Compound  System  Functional  Remark  Result
aqueous WO2(OH)-OWO2OH + H2SO4 reaction (W–O cleavage, WO3 cluster model)  route starting with metal binding of the new group, in 1 M pre-associated etchant with 3 extra explicit solvent waters  r2SCAN-D4/SMD//B3LYP-D4  this method missed its lab check; includes the metal's uptake of water; the metal may hold too few waters; forms with a further bridge, which can be much lower, were left out  ΔG of the reactant complex vs. separated reactants (25 °C) -8.4 kJ mol⁻¹; Gibbs energy of activation Δ‡G for TS1 measured from the isolated reactants (formation of the W-O bond, 25 °C) 2.2 kJ mol⁻¹; Gibbs free energy of the first intermediate (bond intact, new non-water ligand on the metal) relative to the separated reactants at 25 °C -28.8 kJ mol⁻¹; free energy of the second transition state (formation of the W–O bond) relative to the isolated reactants at 25 °C -7.9 kJ mol⁻¹; relative free energy of the bond-intact second intermediate bearing a new non-aqua ligand on the metal (25 °C, sum of isolated reactants set to zero) -19.1 kJ mol⁻¹; free energy of the third transition state (W-O bond breaking) with respect to the isolated reactants at 25 °C 13.8 kJ mol⁻¹
the aqueous cleavage of the Si-O bond of Si(OSiH3)2(OH)-OSiH3 (a cluster model of SiO2) by HF with HCl  3 further explicit waters, etchant at 1 mol/L, its parts already together, associative path  ωB97M-V/SMD//B3LYP-D4  this method missed its lab check  ΔG of the reactant complex vs. separated reactants (25 °C) 23.2 kJ mol⁻¹; Gibbs free energy of the first transition state (Si-F bond formation and 3 H transfers) relative to the separated reactants at 25 °C 62.7 kJ mol⁻¹; free-energy difference at 25 °C (first intermediate, an adduct, minus separated reactants) 30.5 kJ mol⁻¹; ΔG of the second intermediate vs. separated reactants (adduct, 25 °C) 43.1 kJ mol⁻¹; Gibbs free energy of the third intermediate (adduct) relative to the separated reactants at 25 °C 38.7 kJ mol⁻¹; relative Gibbs energy of TS4 (Si-O bond breaking, 25 °C, separated reactants set to zero) 39.0 kJ mol⁻¹
aqueous AlF2(H2O)-OAl(OH)2(H2O) + HCl reaction (Al–O cleavage, Al2O3 cluster model)  route starting with metal binding of the new group, in 1 M pre-associated etchant with 3 extra explicit solvent waters  PBE0-D3(BJ)/SMD//B3LYP-D4  this method missed its lab check; includes the metal's uptake of water; the metal may hold too few waters; forms with a further bridge, which can be much lower, were left out  ΔG of the reactant complex vs. separated reactants (25 °C) -38.5 kJ mol⁻¹; Gibbs energy of activation Δ‡G for TS1 measured from the isolated reactants (formation of the Al-Cl bond, 25 °C) -2.6 kJ mol⁻¹; Gibbs free energy of the intermediate (bond intact, new non-water ligand on the metal) relative to the separated reactants at 25 °C -21.7 kJ mol⁻¹; free energy of the second transition state (Al–O bond breaking) relative to the isolated reactants at 25 °C 11.6 kJ mol⁻¹; ΔG of the product complex vs. separated reactants (25 °C) 1.7 kJ mol⁻¹
aqueous oxidation of the Si-As bond of SiH2(OH)-AsH2 (a cluster model of arsenic-doped silicon) by H2O2  stepwise oxidation mechanism, 3 additional explicit waters, etchant concentration 1 mol/L  PBE0-D3(BJ)/SMD//B3LYP-D4  this method missed its lab check  ΔG of the reactant complex vs. separated reactants (25 °C) 16.6 kJ mol⁻¹; ΔG(INT) vs. separated reactants (adduct, 25 °C) 65.7 kJ mol⁻¹; Gibbs energy of the second transition state relative to the separated reactants (As-O forms, Si-As breaks, O-O breaks and 2 H transfers, 25 °C) 84.1 kJ/mol; ΔG of the product complex vs. separated reactants (25 °C) -353.9 kJ mol⁻¹
the aqueous cleavage of the Zr-O bond of Zr(OH)3-OZr(OH)3 (a cluster model of ZrO2) by F⁻  3 further explicit waters, etchant at 1 mol/L, a path on which the metal first binds the new group  PBE0-D3(BJ)/SMD//B3LYP-D4  this method missed its lab check; includes the metal's uptake of water; the metal may hold too few waters; forms with a further bridge, which can be much lower, were left out  ΔG of the reactant complex vs. separated reactants (25 °C) -19.6 kJ mol⁻¹; Gibbs energy of activation Δ‡G for TS1 measured from the isolated reactants (formation of the Zr-F bond, 25 °C) 13.0 kJ mol⁻¹; Gibbs free energy of the intermediate (bond intact, new non-water ligand on the metal) relative to the separated reactants at 25 °C -55.6 kJ mol⁻¹; free energy of the second transition state (Zr–O bond breaking) relative to the isolated reactants at 25 °C -13.1 kJ mol⁻¹; ΔG of the product complex vs. separated reactants (25 °C) -35.8 kJ mol⁻¹
the aqueous oxidation of the Ge-Ge bond of Ge(GeH3)3-GeH3 (a cluster model of germanium) by HO2⁻  3 further explicit waters, etchant at 1 mol/L, multistep oxidation  ωB97M-V/SMD//B3LYP-D4  this method missed its lab check  ΔG of the reactant complex vs. separated reactants (25 °C) 15.0 kJ mol⁻¹; intermediate-state free energy ΔG measured from the separate reactants at 25 °C (bond ruptured, nothing bound in its place) 64.4 kJ mol⁻¹; Gibbs energy of the second transition state relative to the separated reactants (Ge-O forms and O-O breaks, 25 °C) 112.6 kJ/mol; ΔG of the product complex vs. separated reactants (25 °C) -306.5 kJ mol⁻¹
aqueous cleavage of the In-O bond of In(OH)2(H2O)-OSi(OH)3 (a cluster model of a silicate of In) by acid hydrolysis with H3O⁺  3 extra explicit H2O, [etchant] = 1 M, hydrolysis pathway  PBE0-D3(BJ)/SMD//B3LYP-D4  this method missed its lab check; includes the metal's uptake of water; the metal may hold too few waters; forms with a further bridge, which can be much lower, were left out  ΔG of the reactant complex vs. separated reactants (25 °C) -47.2 kJ mol⁻¹; G(TS) − ΣG(isolated reactants) for In–O bond cleavage at 25 °C -10.5 kJ mol⁻¹; ΔG of the product complex vs. separated reactants (25 °C) -23.9 kJ mol⁻¹
aqueous-phase hydrolysis of the Ge-Si linkage by water in the GeH2(OH)-SiH3 cluster representing SiGe  pure water, 3 explicit water molecules added, direct reaction, no adduct formed  LC-ωPBE-D3(BJ)/SMD//B3LYP-D4  this method missed its lab check  ΔG of the reactant complex vs. separated reactants (25 °C) 12.5 kJ mol⁻¹; free energy of activation for the first step (Ge–O bond formation with Ge–Si bond scission and H transfer) measured from the separated reactants at 25 °C 179.2 kJ mol⁻¹; free energy at 25 °C of the bond-cleaved intermediate with a new group on the centre, relative to the isolated reactants 161.6 kJ mol⁻¹; ΔG of the product complex vs. separated reactants (25 °C) -3.0 kJ mol⁻¹